ZnSiN$_{2}$ (zinc silicon nitride) (space group R$\bar{3}$m) by DFT-PBE → hole eff. mass (directional harmonic avg.) 0.676 m_e
Sn2S3Se (space group Imm2), +0.75% biaxial strain in the (001) plane by PET-OMat-S (machine-learned potential) → atomic volume 25 Å^3/atom